Computed values

r2SCAN run on BaSb2O6 (P-31m) finished: mean atoms-in-molecules (AIM) basin volume for Ba = 26.2 Å^3, mean atoms-in-molecules (AIM) basin volume for Sb = 9.2 Å^3, mean atoms-in-molecules (AIM) basin volume for O = 16.2 Å^3
r2SCAN run on Sc3PdC4 (Immm, no. 71) finished: mean atoms-in-molecules (AIM) basin volume for Sc = 9.7 Å^3, mean atoms-in-molecules (AIM) basin volume for Pd = 16.1 Å^3, mean atoms-in-molecules (AIM) basin volume for C = 12.2 Å^3
r2SCAN run on Li4Er3TmS8 (R-3m, no. 166) finished: mean atoms-in-molecules (AIM) basin volume for Li = 3.9 Å^3, mean atoms-in-molecules (AIM) basin volume for Er = 14.4 Å^3, mean atoms-in-molecules (AIM) basin volume for Tm = 14.0 Å^3, mean atoms-in-molecules (AIM) basin volume for S = 30.6 Å^3
r2SCAN run on Sc6Pt2C (P2_1/c, no. 14) finished: mean atoms-in-molecules (AIM) basin volume for Sc = 12.7 Å^3, mean atoms-in-molecules (AIM) basin volume for Pt = 38.0 Å^3, mean atoms-in-molecules (AIM) basin volume for C = 17.0 Å^3
r2SCAN run on PtIn6Ge2O9 (Fm-3m, no. 225) finished: mean atoms-in-molecules (AIM) basin volume for Pt = 27.3 Å^3, mean atoms-in-molecules (AIM) basin volume for In = 16.2 Å^3, mean atoms-in-molecules (AIM) basin volume for Ge = 7.7 Å^3, mean atoms-in-molecules (AIM) basin volume for O = 13.1 Å^3
r2SCAN+rVV10 run on In2Sn2Bi (P-3m1, no. 164) finished: mean atoms-in-molecules (AIM) basin volume for In = 26.0 Å^3, mean atoms-in-molecules (AIM) basin volume for Sn = 27.4 Å^3, mean atoms-in-molecules (AIM) basin volume for Bi = 30.4 Å^3
r2SCAN run on Sr2Rh3PtGe4 (P-4m2, no. 115) finished: mean atoms-in-molecules (AIM) basin volume for Sr = 17.3 Å^3, mean atoms-in-molecules (AIM) basin volume for Rh = 20.9 Å^3, mean atoms-in-molecules (AIM) basin volume for Pt = 22.9 Å^3, mean atoms-in-molecules (AIM) basin volume for Ge = 17.2 Å^3
r2SCAN run on Zr5ZnIn3 (P6_3/mcm, no. 193) finished: mean atoms-in-molecules (AIM) basin volume for Zr = 17.9 Å^3, mean atoms-in-molecules (AIM) basin volume for Zn = 20.1 Å^3, mean atoms-in-molecules (AIM) basin volume for In = 28.3 Å^3
r2SCAN run on Li3Pt2P (I4_1/amd, no. 141) finished: mean atoms-in-molecules (AIM) basin volume for Li = 3.0 Å^3, mean atoms-in-molecules (AIM) basin volume for Pt = 24.4 Å^3, mean atoms-in-molecules (AIM) basin volume for P = 18.1 Å^3
r2SCAN run on ordered Rb0.5Na0.5Hg2 (P6/mmm, no. 191) finished: mean atoms-in-molecules (AIM) basin volume for Rb = 30.4 Å^3, mean atoms-in-molecules (AIM) basin volume for Na = 10.4 Å^3, mean atoms-in-molecules (AIM) basin volume for Hg = 35.7 Å^3
r2SCAN run on C15 PuPt2 finished: mean atoms-in-molecules (AIM) basin volume for Pu = 19.3 Å^3, mean atoms-in-molecules (AIM) basin volume for Pt = 18.9 Å^3
r2SCAN run on chiolite (Na5Al3F14) finished: mean atoms-in-molecules (AIM) basin volume for Na = 8.5 Å^3, mean atoms-in-molecules (AIM) basin volume for Al = 3.0 Å^3, mean atoms-in-molecules (AIM) basin volume for F = 14.2 Å^3
r2SCAN+U run on CuMgMn4O8 (P1, no. 1) finished: mean atoms-in-molecules (AIM) basin volume for Cu = 9.1 Å^3, mean atoms-in-molecules (AIM) basin volume for Mg = 5.4 Å^3, mean atoms-in-molecules (AIM) basin volume for Mn = 8.6 Å^3, mean atoms-in-molecules (AIM) basin volume for O = 12.8 Å^3
r2SCAN run on Ni3Pd2Pt3 (Pmmm, no. 47) finished: mean atoms-in-molecules (AIM) basin volume for Ni = 10.5 Å^3, mean atoms-in-molecules (AIM) basin volume for Pd = 14.2 Å^3, mean atoms-in-molecules (AIM) basin volume for Pt = 16.5 Å^3
r2SCAN run on MgGa4Al4 (I4/mmm, no. 139) finished: mean atoms-in-molecules (AIM) basin volume for Mg = 6.0 Å^3, mean atoms-in-molecules (AIM) basin volume for Ga = 20.1 Å^3, mean atoms-in-molecules (AIM) basin volume for Al = 16.7 Å^3
r2SCAN run on V2NiPd6 (Fmmm) finished: mean atoms-in-molecules (AIM) basin volume for V = 9.7 Å^3, mean atoms-in-molecules (AIM) basin volume for Ni = 11.4 Å^3, mean atoms-in-molecules (AIM) basin volume for Pd = 16.0 Å^3